Relaxed structures from a DFT study of an adlayer of MoO3 on Mo(321)

They can include metastable forms and reference structures, such as a clean host or a free molecule. Learned potentials proposed many of the starting structures, and made any amorphous part.

A slab (Mo72O18), relaxed in rev-vdW-DF2 with the first 30 atoms held:
90
Lattice="9.9571 0 0 -1.9914 11.1768 0 0 0 25" pbc="T T F"
Mo 0 0 6
Mo 7.966 1.863 6
Mo 5.974 3.726 6
Mo 3.983 5.588 6
Mo 1.991 7.451 6
Mo 0 9.314 6
Mo 2.987 0.532 6.841
Mo 0.996 2.395 6.841
Mo 8.961 4.258 6.841
Mo 6.97 6.121 6.841
Mo 4.978 7.983 6.841
Mo 2.987 9.846 6.841
Mo 5.974 1.065 7.683
Mo 3.983 2.927 7.683
Mo 1.991 4.79 7.683
Mo 0 6.653 7.683
Mo 7.966 8.516 7.683
Mo 5.974 10.379 7.683
Mo 8.961 1.597 8.525
Mo 6.97 3.46 8.525
Mo 4.978 5.322 8.525
Mo 2.987 7.185 8.525
Mo 0.996 9.048 8.525
Mo -0.996 10.911 8.525
Mo 3.983 0.266 9.366
Mo 1.991 2.129 9.366
Mo 0 3.992 9.366
Mo 7.966 5.854 9.366
Mo 5.974 7.717 9.366
Mo 3.983 9.58 9.366
Mo 6.968 0.819 10.178
Mo 4.963 2.674 10.208
Mo 2.986 4.534 10.217
Mo 0.996 6.388 10.218
Mo -0.995 8.238 10.201
Mo 6.969 10.127 10.198
Mo 5.982 5.049 11.045
Mo 2.025 8.766 11.047
Mo 0.02 10.616 11.046
Mo 0.014 1.328 11.054
Mo 7.968 3.193 11.057
Mo 3.999 6.918 11.063
Mo 4.998 0.02 11.888
Mo 2.993 1.896 11.881
Mo 1.012 3.698 11.895
Mo -0.987 5.544 11.91
Mo 7.008 7.456 11.866
Mo 5.004 9.35 11.864
Mo 5.975 2.37 12.738
Mo 7.991 0.526 12.765
Mo 1.999 6.077 12.788
Mo 0.029 7.922 12.813
Mo 7.98 9.841 12.752
Mo 3.99 4.207 12.87
Mo 5.027 6.769 13.412
Mo 1.043 10.397 13.408
Mo 1.016 1.018 13.594
Mo 8.917 2.916 13.613
Mo 6.858 4.769 13.613
Mo 2.971 8.582 13.615
Mo -0.116 5.32 14.319
Mo 1.773 3.491 14.438
Mo 7.967 7.22 14.359
Mo 5.993 9.111 14.431
Mo 4.038 11.049 14.406
Mo 3.851 1.583 14.474
O 0.934 8.695 14.546
O 4.896 5.105 14.606
O 2.355 0.219 15.082
O 0.254 2.158 15.136
O 8.014 4.012 15.137
O 4.289 7.789 15.075
Mo 3.134 6.088 15.155
Mo -0.948 9.767 15.269
Mo 8.799 0.556 15.444
Mo 6.51 2.572 15.422
O 7.441 8.496 15.761
O 5.347 10.397 15.832
O 5.229 0.963 15.861
O -0.789 6.435 15.894
O 2.479 4.447 16.162
O 7.809 1.71 16.51
O -1.872 10.894 16.497
Mo 3.808 3.121 16.575
O 2.232 7.104 16.573
O 5.61 3.663 16.719
Mo 0.466 7.306 17.026
O 0 9.022 17.04
O 3.245 2.111 17.798
O 0.274 6.701 18.59

A slab (Mo72O18), relaxed in rev-vdW-DF2 with the first 30 atoms held:
90
Lattice="9.9571 0 0 -1.9914 11.1768 0 0 0 25" pbc="T T F"
Mo 0 0 6
Mo 7.966 1.863 6
Mo 5.974 3.726 6
Mo 3.983 5.588 6
Mo 1.991 7.451 6
Mo 0 9.314 6
Mo 2.987 0.532 6.841
Mo 0.996 2.395 6.841
Mo 8.961 4.258 6.841
Mo 6.97 6.121 6.841
Mo 4.978 7.983 6.841
Mo 2.987 9.846 6.841
Mo 5.974 1.065 7.683
Mo 3.983 2.927 7.683
Mo 1.991 4.79 7.683
Mo 0 6.653 7.683
Mo 7.966 8.516 7.683
Mo 5.974 10.379 7.683
Mo 8.961 1.597 8.525
Mo 6.97 3.46 8.525
Mo 4.978 5.322 8.525
Mo 2.987 7.185 8.525
Mo 0.996 9.048 8.525
Mo -0.996 10.911 8.525
Mo 3.983 0.266 9.366
Mo 1.991 2.129 9.366
Mo 0 3.992 9.366
Mo 7.966 5.854 9.366
Mo 5.974 7.717 9.366
Mo 3.983 9.58 9.366
Mo 6.984 0.778 10.158
Mo 4.983 2.677 10.225
Mo 2.985 4.543 10.21
Mo 0.992 6.391 10.195
Mo -0.993 8.266 10.224
Mo 6.976 10.112 10.192
Mo 0.027 1.329 11.047
Mo 7.999 3.191 11.03
Mo 2.02 8.749 11.049
Mo 5.991 5.053 11.084
Mo 4.004 6.911 11.079
Mo 0.042 10.625 11.057
Mo 2.995 1.888 11.876
Mo 0.995 3.745 11.922
Mo 8.948 5.615 11.863
Mo 6.969 7.442 11.934
Mo 4.99 9.319 11.893
Mo 3.018 11.173 11.864
Mo 6.04 2.275 12.632
Mo 7.988 0.559 12.724
Mo 3.963 4.204 12.816
Mo 1.998 6.117 12.765
Mo 0.02 7.998 12.808
Mo 7.953 9.877 12.775
Mo 1.063 10.39 13.446
Mo 1.076 1.092 13.548
Mo 6.973 4.712 13.525
Mo 9.024 3.016 13.579
Mo 4.832 6.679 13.62
Mo 3.013 8.577 13.638
O 5.34 3.315 14.262
Mo -0.091 5.542 14.315
Mo 3.876 1.718 14.415
Mo 7.684 7.102 14.386
Mo 6.022 9.25 14.411
Mo 4.008 11 14.391
Mo 1.879 3.781 14.533
O -0.373 7.654 14.881
O 2.405 0.343 15.063
O 0.384 2.26 15.111
O 6.027 5.779 15.069
Mo 8.864 0.648 15.245
Mo -1.129 9.76 15.212
Mo 4.356 4.577 15.617
Mo 2.424 6.495 15.613
O 2.409 8.319 15.556
O 7.38 8.523 15.829
O 5.424 10.569 15.805
O 5.178 0.946 15.921
O 1.049 5.142 15.931
O 2.995 2.833 16.04
O 7.953 1.982 16.484
O 0.408 0.043 16.583
O 3.657 5.803 16.861
Mo 1.732 1.459 17.019
Mo 6.246 1.98 17.104
O 5.555 3.629 17.052
O 2.859 0.655 17.991
O 0.876 2.495 18.041
O 6.198 1.396 18.689

A slab (Mo74O24), relaxed in rev-vdW-DF2 with the first 30 atoms held:
98
Lattice="9.9571 0 0 -1.9914 11.1768 0 0 0 25" pbc="T T F"
Mo 0 0 6
Mo 7.966 1.863 6
Mo 5.974 3.726 6
Mo 3.983 5.588 6
Mo 1.991 7.451 6
Mo 0 9.314 6
Mo 2.987 0.532 6.841
Mo 0.996 2.395 6.841
Mo 8.961 4.258 6.841
Mo 6.97 6.121 6.841
Mo 4.978 7.983 6.841
Mo 2.987 9.846 6.841
Mo 5.974 1.065 7.683
Mo 3.983 2.927 7.683
Mo 1.991 4.79 7.683
Mo 0 6.653 7.683
Mo 7.966 8.516 7.683
Mo 5.974 10.379 7.683
Mo 8.961 1.597 8.525
Mo 6.97 3.46 8.525
Mo 4.978 5.322 8.525
Mo 2.987 7.185 8.525
Mo 0.996 9.048 8.525
Mo -0.996 10.911 8.525
Mo 3.983 0.266 9.366
Mo 1.991 2.129 9.366
Mo 0 3.992 9.366
Mo 7.966 5.854 9.366
Mo 5.974 7.717 9.366
Mo 3.983 9.58 9.366
Mo 6.971 0.815 10.206
Mo 4.98 2.669 10.223
Mo 2.986 4.521 10.183
Mo 1.005 6.397 10.214
Mo -0.985 8.257 10.203
Mo 6.971 10.126 10.196
Mo 7.984 3.168 11.04
Mo 2.029 8.766 11.026
Mo 0.04 10.632 11.033
Mo 0.018 1.338 11.059
Mo 5.986 5.039 11.065
Mo 4.011 6.912 11.052
Mo 5.009 0.011 11.905
Mo 2.998 1.864 11.911
Mo 0.991 3.745 11.889
Mo 8.933 5.575 11.861
Mo 6.985 7.484 11.917
Mo 5.027 9.348 11.895
Mo 3.929 4.271 12.728
Mo 8.027 9.844 12.709
Mo 7.979 0.548 12.782
Mo 1.966 6.102 12.762
Mo 0.04 7.932 12.808
Mo 5.984 2.337 12.864
Mo 6.961 4.783 13.442
Mo 1.062 1.099 13.534
Mo 5.052 6.788 13.521
Mo 3.036 8.449 13.53
Mo 1.088 10.354 13.502
Mo 8.91 2.938 13.626
Mo -0.149 5.347 14.352
Mo 7.943 7.238 14.431
Mo 3.823 10.876 14.357
Mo 3.869 1.744 14.526
Mo 1.837 3.612 14.494
Mo 6.123 9.414 14.538
O 2.292 0.29 14.997
O 5.601 2.844 15.038
O 6.173 5.859 15.025
O -0.172 8.081 14.994
O 0.438 2.255 15.077
O 4.574 8.131 15.112
O 2.035 9.204 15.086
Mo 4.412 4.553 15.163
Mo -1.173 9.867 15.244
Mo 8.851 0.858 15.487
Mo 1.615 7.152 15.48
O 8.025 2.662 15.562
O 4.896 0.63 15.918
O 3.199 3.124 15.897
O 3.4 5.963 15.899
O 0.941 4.909 16.012
O 7.354 8.439 16.006
O 5.299 10.85 15.957
O 8.665 6.07 16.054
Mo 6.534 1.623 16.393
O -1.865 11.094 16.529
Mo 3.825 7.798 16.987
Mo 7.275 6.763 17.404
O 2.047 7.409 17.369
Mo -0.385 4.633 17.555
O 5.439 6.909 17.601
O 3.989 9.342 17.655
O -0.228 2.971 17.86
O 6.551 1.965 18.034
O 7.704 5.038 18.024
O 8.004 7.725 18.569
O 0.451 5.432 18.785

A slab (Mo74O24), relaxed in rev-vdW-DF2 with the first 30 atoms held:
98
Lattice="9.9571 0 0 -1.9914 11.1768 0 0 0 25" pbc="T T F"
Mo 0 0 6
Mo 7.966 1.863 6
Mo 5.974 3.726 6
Mo 3.983 5.588 6
Mo 1.991 7.451 6
Mo 0 9.314 6
Mo 2.987 0.532 6.841
Mo 0.996 2.395 6.841
Mo 8.961 4.258 6.841
Mo 6.97 6.121 6.841
Mo 4.978 7.983 6.841
Mo 2.987 9.846 6.841
Mo 5.974 1.065 7.683
Mo 3.983 2.927 7.683
Mo 1.991 4.79 7.683
Mo 0 6.653 7.683
Mo 7.966 8.516 7.683
Mo 5.974 10.379 7.683
Mo 8.961 1.597 8.525
Mo 6.97 3.46 8.525
Mo 4.978 5.322 8.525
Mo 2.987 7.185 8.525
Mo 0.996 9.048 8.525
Mo -0.996 10.911 8.525
Mo 3.983 0.266 9.366
Mo 1.991 2.129 9.366
Mo 0 3.992 9.366
Mo 7.966 5.854 9.366
Mo 5.974 7.717 9.366
Mo 3.983 9.58 9.366
Mo 6.974 0.807 10.203
Mo 4.979 2.667 10.22
Mo 2.978 4.535 10.189
Mo 1.001 6.395 10.202
Mo -0.979 8.252 10.212
Mo 6.979 10.117 10.194
Mo 7.978 3.167 11.037
Mo 2.041 8.743 11.038
Mo 0.058 10.617 11.037
Mo 0.025 1.329 11.053
Mo 5.984 5.038 11.053
Mo 4.002 6.929 11.07
Mo 5.024 0.007 11.878
Mo 2.997 1.876 11.905
Mo 0.974 3.737 11.896
Mo 8.932 5.572 11.864
Mo 6.978 7.468 11.934
Mo 5.031 9.343 11.893
Mo 3.951 4.268 12.712
Mo 8.047 9.827 12.705
Mo 8.007 0.523 12.753
Mo 5.981 2.335 12.835
Mo 1.98 6.099 12.797
Mo 0.072 7.908 12.856
Mo 6.901 4.782 13.441
Mo 1.102 10.374 13.411
Mo 1.071 1.081 13.53
Mo 5.018 6.811 13.541
Mo 8.904 2.857 13.618
Mo 3.036 8.577 13.661
Mo 3.888 10.893 14.345
Mo -0.384 5.226 14.376
Mo 3.898 1.739 14.512
Mo 1.85 3.644 14.477
Mo 7.916 7.245 14.459
Mo 6.191 9.441 14.544
O 2.354 0.259 14.957
O 5.62 2.854 15.048
O 6.137 5.879 15.011
O -0.145 7.96 14.962
O 4.678 8.15 15.046
O 0.478 2.249 15.066
Mo 4.388 4.524 15.173
Mo -1.093 9.813 15.223
Mo 1.676 6.562 15.279
Mo 8.946 0.835 15.545
O 8.05 2.628 15.578
O 2.332 8.354 15.707
O 4.928 0.589 15.894
O 3.197 3.078 15.896
O 5.321 10.909 15.931
O 0.868 4.774 15.987
O 3.4 5.948 16.09
O 8.586 6.037 16.089
O 7.413 8.442 16.062
Mo 6.549 1.629 16.413
O -1.768 11.053 16.544
Mo 3.71 7.921 17.18
Mo 7.253 6.867 17.462
Mo -0.513 4.621 17.568
O 5.452 7.074 17.622
O 4.052 9.507 17.677
O -0.375 2.968 17.934
O 6.483 2.006 18.041
O 7.627 5.124 18.098
O 2.64 7.336 18.359
O 8.007 7.785 18.645
O 0.409 5.456 18.707

A slab (Mo74O24), relaxed in rev-vdW-DF2 with the first 30 atoms held:
98
Lattice="9.9571 0 0 -1.9914 11.1768 0 0 0 25" pbc="T T F"
Mo 0 0 6
Mo 7.966 1.863 6
Mo 5.974 3.726 6
Mo 3.983 5.588 6
Mo 1.991 7.451 6
Mo 0 9.314 6
Mo 2.987 0.532 6.841
Mo 0.996 2.395 6.841
Mo 8.961 4.258 6.841
Mo 6.97 6.121 6.841
Mo 4.978 7.983 6.841
Mo 2.987 9.846 6.841
Mo 5.974 1.065 7.683
Mo 3.983 2.927 7.683
Mo 1.991 4.79 7.683
Mo 0 6.653 7.683
Mo 7.966 8.516 7.683
Mo 5.974 10.379 7.683
Mo 8.961 1.597 8.525
Mo 6.97 3.46 8.525
Mo 4.978 5.322 8.525
Mo 2.987 7.185 8.525
Mo 0.996 9.048 8.525
Mo -0.996 10.911 8.525
Mo 3.983 0.266 9.366
Mo 1.991 2.129 9.366
Mo 0 3.992 9.366
Mo 7.966 5.854 9.366
Mo 5.974 7.717 9.366
Mo 3.983 9.58 9.366
Mo 6.978 0.802 10.208
Mo 4.984 2.669 10.225
Mo 2.982 4.521 10.172
Mo 0.998 6.392 10.204
Mo -0.991 8.249 10.209
Mo 6.978 10.127 10.196
Mo 7.979 3.171 11.039
Mo 2.029 8.749 11.012
Mo 0.055 10.622 11.031
Mo 0.024 1.339 11.058
Mo 5.978 5.049 11.069
Mo 4.005 6.918 11.079
Mo 5.033 0.01 11.883
Mo 3.003 1.86 11.909
Mo 0.973 3.738 11.908
Mo 8.93 5.576 11.857
Mo 6.971 7.473 11.945
Mo 5.033 9.308 11.908
Mo 3.942 4.239 12.698
Mo 1.976 6.076 12.715
Mo 8.058 9.831 12.68
Mo 8.006 0.544 12.771
Mo 0.074 7.897 12.837
Mo 6.008 2.322 12.852
Mo 6.936 4.805 13.435
Mo 1.083 10.386 13.403
Mo 1.075 1.092 13.545
Mo 8.909 2.876 13.638
Mo 2.936 8.554 13.57
Mo 4.855 6.793 13.665
Mo 3.912 10.819 14.329
Mo -0.305 5.277 14.375
Mo 7.934 7.265 14.43
Mo 3.916 1.701 14.537
Mo 1.875 3.678 14.503
Mo 6.262 9.511 14.537
O 2.365 0.268 14.968
O 5.657 2.721 15.034
O 6.184 5.882 15.029
O -0.141 7.995 14.983
O 0.5 2.273 15.082
Mo 4.527 4.426 15.074
O 4.641 8.38 15.066
Mo -1.074 9.843 15.236
Mo 1.618 6.715 15.393
O 3.641 6.138 15.47
O 2.261 8.601 15.51
Mo 8.982 0.864 15.587
O 8.058 2.632 15.605
O 4.949 0.507 15.892
O 3.27 3.111 15.901
O 0.899 4.819 16.018
O 7.405 8.47 16.022
O 5.374 10.861 15.979
O 8.615 6.039 16.068
Mo 6.576 1.557 16.415
O -1.724 11.066 16.573
Mo 3.733 7.983 16.916
Mo 7.184 6.795 17.364
O 2.278 6.972 17.359
Mo -0.574 4.578 17.547
O 5.352 7.096 17.493
O -0.373 2.921 17.884
O 3.746 9.342 17.908
O 6.502 1.907 18.05
O 7.526 5.006 17.963
O 7.905 7.666 18.598
O 0.248 5.419 18.755

A slab (Mo74O24), relaxed in rev-vdW-DF2 with the first 30 atoms held:
98
Lattice="9.9571 0 0 -1.9914 11.1768 0 0 0 25" pbc="T T F"
Mo 0 0 6
Mo 7.966 1.863 6
Mo 5.974 3.726 6
Mo 3.983 5.588 6
Mo 1.991 7.451 6
Mo 0 9.314 6
Mo 2.987 0.532 6.841
Mo 0.996 2.395 6.841
Mo 8.961 4.258 6.841
Mo 6.97 6.121 6.841
Mo 4.978 7.983 6.841
Mo 2.987 9.846 6.841
Mo 5.974 1.065 7.683
Mo 3.983 2.927 7.683
Mo 1.991 4.79 7.683
Mo 0 6.653 7.683
Mo 7.966 8.516 7.683
Mo 5.974 10.379 7.683
Mo 8.961 1.597 8.525
Mo 6.97 3.46 8.525
Mo 4.978 5.322 8.525
Mo 2.987 7.185 8.525
Mo 0.996 9.048 8.525
Mo -0.996 10.911 8.525
Mo 3.983 0.266 9.366
Mo 1.991 2.129 9.366
Mo 0 3.992 9.366
Mo 7.966 5.854 9.366
Mo 5.974 7.717 9.366
Mo 3.983 9.58 9.366
Mo 6.971 0.808 10.203
Mo 4.976 2.669 10.22
Mo 2.979 4.535 10.19
Mo 1.006 6.4 10.208
Mo -0.976 8.255 10.207
Mo 6.977 10.119 10.191
Mo 7.967 3.172 11.045
Mo 2.056 8.744 11.036
Mo 0.059 10.616 11.036
Mo 0.02 1.336 11.05
Mo 5.983 5.035 11.059
Mo 4.011 6.923 11.084
Mo 8.925 5.576 11.846
Mo 5.022 0.007 11.874
Mo 2.994 1.871 11.904
Mo 0.967 3.738 11.889
Mo 6.982 7.475 11.934
Mo 5.031 9.336 11.896
Mo 3.936 4.254 12.717
Mo 8.05 9.848 12.688
Mo 7.999 0.523 12.751
Mo 5.967 2.345 12.849
Mo 1.988 6.098 12.79
Mo 0.091 7.923 12.851
Mo 1.102 10.371 13.41
Mo 1.06 1.087 13.523
Mo 6.878 4.792 13.475
Mo 8.876 2.86 13.62
Mo 5.051 6.758 13.59
Mo 3.056 8.575 13.661
Mo -0.393 5.237 14.335
Mo 7.995 7.32 14.343
Mo 3.879 10.892 14.34
Mo 3.865 1.721 14.521
Mo 1.794 3.619 14.467
Mo 6.171 9.404 14.516
O 2.336 0.244 14.958
O -0.074 7.978 14.999
O 0.431 2.232 15.066
O 5.569 2.84 15.075
O 5.983 5.684 15.132
O 4.684 8.103 15.063
Mo 4.311 4.491 15.21
Mo -1.091 9.815 15.223
Mo 1.658 6.573 15.281
Mo 8.904 0.814 15.527
O 8.013 2.607 15.579
O 2.354 8.355 15.707
O 4.902 0.566 15.893
O 3.112 3.033 15.905
O 5.292 10.878 15.925
O 0.83 4.773 15.966
O 8.532 6.02 15.996
O 7.408 8.437 15.982
O 3.337 5.909 16.136
Mo 6.518 1.602 16.424
O -1.805 11.045 16.529
Mo 3.686 7.928 17.198
Mo 7.199 6.787 17.341
Mo -0.567 4.579 17.512
O 5.423 7.077 17.607
O 4.03 9.51 17.706
O -0.385 2.943 17.922
O 7.548 5.039 17.98
O 6.469 1.958 18.058
O 2.615 7.339 18.374
O 8.029 7.676 18.497
O 0.298 5.465 18.657

A slab (Mo75O27), relaxed in rev-vdW-DF2 with the first 30 atoms held:
102
Lattice="9.9571 0 0 -1.9914 11.1768 0 0 0 25" pbc="T T F"
Mo 0 0 6
Mo 7.966 1.863 6
Mo 5.974 3.726 6
Mo 3.983 5.588 6
Mo 1.991 7.451 6
Mo 0 9.314 6
Mo 2.987 0.532 6.841
Mo 0.996 2.395 6.841
Mo 8.961 4.258 6.841
Mo 6.97 6.121 6.841
Mo 4.978 7.983 6.841
Mo 2.987 9.846 6.841
Mo 5.974 1.065 7.683
Mo 3.983 2.927 7.683
Mo 1.991 4.79 7.683
Mo 0 6.653 7.683
Mo 7.966 8.516 7.683
Mo 5.974 10.379 7.683
Mo 8.961 1.597 8.525
Mo 6.97 3.46 8.525
Mo 4.978 5.322 8.525
Mo 2.987 7.185 8.525
Mo 0.996 9.048 8.525
Mo -0.996 10.911 8.525
Mo 3.983 0.266 9.366
Mo 1.991 2.129 9.366
Mo 0 3.992 9.366
Mo 7.966 5.854 9.366
Mo 5.974 7.717 9.366
Mo 3.983 9.58 9.366
Mo 6.98 0.804 10.217
Mo 4.991 2.659 10.162
Mo 2.984 4.523 10.207
Mo 0.997 6.379 10.202
Mo -0.985 8.239 10.19
Mo 6.982 10.121 10.192
Mo 8.009 3.186 11.047
Mo 4.012 6.897 11.013
Mo 0.013 10.635 11.03
Mo 0.019 1.354 11.073
Mo 6.016 5.054 11.068
Mo 1.984 8.748 11.074
Mo 2.969 1.844 11.86
Mo -0.991 5.564 11.928
Mo 7.019 7.47 11.908
Mo 4.934 9.276 11.855
Mo 2.991 11.164 11.905
Mo 1.034 3.76 11.969
Mo 4.111 4.149 12.613
Mo 7.973 9.847 12.639
Mo 8.046 0.435 12.706
Mo 6.102 2.334 12.752
Mo 2.05 6.063 12.789
Mo -0.005 7.961 12.778
Mo 2.99 8.505 13.465
Mo 0.887 10.418 13.512
Mo 1.018 1.038 13.613
Mo 7.015 4.775 13.622
Mo 4.986 6.693 13.576
Mo 8.998 2.943 13.657
Mo 4.032 1.654 14.277
Mo 5.902 9.165 14.346
Mo 3.648 10.873 14.445
O 7.056 2.797 14.498
O 3.882 3.804 14.539
O 3.136 6.659 14.53
Mo 7.667 7.458 14.52
Mo 1.92 3.442 14.56
Mo -0.002 5.81 14.612
O 7.534 0.185 14.656
O -0.284 7.884 14.855
O 2.146 9.605 15.027
O 8.594 4.473 15.065
O 6.37 6.014 15.147
O 0.328 2.266 15.187
O -0.128 10.946 15.355
Mo 4.483 5.348 15.687
Mo 8.44 1.533 15.859
O 3.031 2.083 16.02
O 4.852 9.4 16.163
O 2.633 4.589 16.347
Mo 0.561 9.237 16.367
O 5.348 3.836 16.615
O 7.191 11.146 16.595
Mo 5.119 2.031 16.717
Mo 1.409 5.917 16.662
Mo 7.054 9.288 16.732
O 6.709 1.186 16.831
O 1.705 7.697 16.914
Mo 8.764 4.78 17.067
O -1.08 8.968 17.116
Mo 2.55 0.505 17.172
O 8.541 2.945 17.162
O 4.314 6.536 17.219
O 7.509 5.688 17.729
Mo 4.611 8.28 17.698
O 1.459 10.093 17.797
O 4.147 1.339 18.093
O 0.363 5.235 18.05
O 1.249 0.815 18.189
O 6.41 8.274 18.224
O 3.728 8.857 19.011

A slab (Mo75O27), relaxed in rev-vdW-DF2 with the first 30 atoms held:
102
Lattice="9.9571 0 0 -1.9914 11.1768 0 0 0 25" pbc="T T F"
Mo 0 0 6
Mo 7.966 1.863 6
Mo 5.974 3.726 6
Mo 3.983 5.588 6
Mo 1.991 7.451 6
Mo 0 9.314 6
Mo 2.987 0.532 6.841
Mo 0.996 2.395 6.841
Mo 8.961 4.258 6.841
Mo 6.97 6.121 6.841
Mo 4.978 7.983 6.841
Mo 2.987 9.846 6.841
Mo 5.974 1.065 7.683
Mo 3.983 2.927 7.683
Mo 1.991 4.79 7.683
Mo 0 6.653 7.683
Mo 7.966 8.516 7.683
Mo 5.974 10.379 7.683
Mo 8.961 1.597 8.525
Mo 6.97 3.46 8.525
Mo 4.978 5.322 8.525
Mo 2.987 7.185 8.525
Mo 0.996 9.048 8.525
Mo -0.996 10.911 8.525
Mo 3.983 0.266 9.366
Mo 1.991 2.129 9.366
Mo 0 3.992 9.366
Mo 7.966 5.854 9.366
Mo 5.974 7.717 9.366
Mo 3.983 9.58 9.366
Mo 6.977 0.807 10.217
Mo 4.975 2.656 10.177
Mo 2.986 4.531 10.229
Mo 0.999 6.39 10.227
Mo -0.971 8.25 10.191
Mo 6.988 10.129 10.198
Mo 7.975 3.195 11.023
Mo 5.993 5.069 11.039
Mo 3.969 6.903 11.01
Mo -0.003 1.318 11.072
Mo 1.987 8.774 11.082
Mo 0.041 10.619 11.056
Mo 4.959 9.3 11.802
Mo 2.97 1.846 11.927
Mo 1.011 3.731 11.865
Mo -0.959 5.608 11.921
Mo 7.031 7.459 11.851
Mo 4.999 0.084 11.996
Mo 7.999 9.808 12.649
Mo 6.017 2.416 12.746
Mo 4.029 4.124 12.682
Mo 7.984 0.477 12.801
Mo 0.025 7.932 12.833
Mo 2.099 6.135 12.935
Mo 4.954 6.718 13.448
Mo 2.999 8.662 13.446
Mo 0.981 0.948 13.543
Mo 8.97 3.087 13.497
Mo 6.951 4.93 13.512
Mo 0.978 10.428 13.573
O 7.389 2.004 14.223
O 2.952 4.709 14.275
Mo 5.882 9.03 14.255
Mo 4.023 1.907 14.518
Mo 1.516 3.417 14.502
Mo 7.728 7.361 14.498
O 3.223 6.981 14.601
Mo -0.204 5.546 14.704
O 5.515 10.907 14.661
O -0.26 7.718 14.872
Mo 3.505 11.137 15.03
O 0.111 2.068 15.052
O 8.197 4.224 15.071
O 6.202 6.052 15.062
O 2.249 9.628 15.133
O -0.189 10.872 15.323
O 4.809 3.489 15.696
Mo 4.253 5.412 15.703
Mo 8.495 1.144 15.818
O 2.514 2.223 15.844
O 5.117 8.606 16.153
Mo 0.583 9.155 16.28
O 6.609 0.736 16.557
O 2.628 5.046 16.734
Mo 7.092 8.924 16.816
O 7.015 10.764 16.802
Mo 5.261 2.059 16.908
Mo 0.893 5.608 16.915
Mo 2.514 0.531 17.024
Mo 8.389 3.65 16.986
O 1.022 7.414 17.098
O -1.059 8.934 17.118
O 9.079 2.031 17.482
O 6.707 3.341 17.538
O 5.068 5.503 17.519
O 1.614 10.203 17.538
Mo 4.816 7.31 17.599
O 3.963 1.661 18.031
O -0.233 4.574 18.017
O 1.297 0.672 18.164
O 6.579 7.792 18.226
O 3.458 7.664 18.543

A slab (Mo75O27), relaxed in rev-vdW-DF2 with the first 30 atoms held:
102
Lattice="9.9571 0 0 -1.9914 11.1768 0 0 0 25" pbc="T T F"
Mo 0 0 6
Mo 7.966 1.863 6
Mo 5.974 3.726 6
Mo 3.983 5.588 6
Mo 1.991 7.451 6
Mo 0 9.314 6
Mo 2.987 0.532 6.841
Mo 0.996 2.395 6.841
Mo 8.961 4.258 6.841
Mo 6.97 6.121 6.841
Mo 4.978 7.983 6.841
Mo 2.987 9.846 6.841
Mo 5.974 1.065 7.683
Mo 3.983 2.927 7.683
Mo 1.991 4.79 7.683
Mo 0 6.653 7.683
Mo 7.966 8.516 7.683
Mo 5.974 10.379 7.683
Mo 8.961 1.597 8.525
Mo 6.97 3.46 8.525
Mo 4.978 5.322 8.525
Mo 2.987 7.185 8.525
Mo 0.996 9.048 8.525
Mo -0.996 10.911 8.525
Mo 3.983 0.266 9.366
Mo 1.991 2.129 9.366
Mo 0 3.992 9.366
Mo 7.966 5.854 9.366
Mo 5.974 7.717 9.366
Mo 3.983 9.58 9.366
Mo 6.981 0.805 10.22
Mo 4.991 2.658 10.165
Mo 2.985 4.522 10.206
Mo 0.995 6.38 10.201
Mo -0.983 8.242 10.191
Mo 6.982 10.126 10.197
Mo 8.003 3.183 11.044
Mo 4.013 6.899 11.006
Mo 0.019 10.63 11.034
Mo 0.019 1.348 11.069
Mo 6.012 5.056 11.07
Mo 1.987 8.748 11.073
Mo 2.971 1.839 11.864
Mo 8.96 5.568 11.927
Mo 7.022 7.473 11.911
Mo 4.939 9.284 11.857
Mo 2.992 11.167 11.914
Mo 1.036 3.757 11.952
Mo 4.103 4.149 12.613
Mo 7.977 9.852 12.642
Mo 8.04 0.438 12.744
Mo 6.097 2.33 12.754
Mo 2.051 6.061 12.789
Mo -0.002 7.963 12.781
Mo 3 8.511 13.461
Mo 0.884 10.399 13.531
Mo 1.024 1.035 13.588
Mo 8.992 2.946 13.617
Mo 6.982 4.775 13.619
Mo 4.99 6.704 13.556
Mo 4.025 1.652 14.291
Mo 5.916 9.187 14.353
Mo 3.651 10.892 14.444
O 7.056 2.808 14.501
Mo 1.916 3.47 14.549
O 3.882 3.8 14.538
O 3.142 6.681 14.508
Mo 7.668 7.456 14.501
Mo 0.025 5.773 14.606
O 7.53 0.193 14.722
O -0.277 7.831 14.87
O 8.59 4.472 15.008
O 2.172 9.582 15.043
O 0.336 2.269 15.129
O 6.359 6.03 15.161
O -0.111 10.914 15.37
Mo 4.455 5.375 15.676
Mo 8.437 1.636 15.904
O 3.014 2.066 16.038
O 4.936 9.323 16.211
O 2.626 4.623 16.327
Mo 0.574 9.187 16.364
O 5.247 3.859 16.623
O 7.198 11.132 16.69
Mo 5.087 2.059 16.751
Mo 1.27 5.782 16.764
Mo 7.063 9.333 16.767
O 6.76 1.389 16.912
Mo 8.781 4.233 16.989
O 1.5 7.567 17.027
O -1.061 8.948 17.124
Mo 2.577 0.461 17.186
O 4.284 6.575 17.201
O 9.174 2.496 17.526
O 7.425 4.893 17.742
O 1.55 10.056 17.73
Mo 4.727 8.252 17.786
O 4.152 1.321 18.122
O 0.326 4.883 18.062
O 6.54 8.181 18.239
O 1.319 0.697 18.263
O 3.839 8.857 19.082
